DFT results

At the LDA level, TiCsTeSe [Cc] (remark: doubtful: it includes the strain energy of another functional's geometry) shows an E_mix (ref. CsTiTe2 and CsTiSe2, both C2/c) of 4.494 meV per atom.